Simulation summary

B2CS [I-42d] was studied in DFT-HSE06, where its calculated band gap equals 2.24 eV.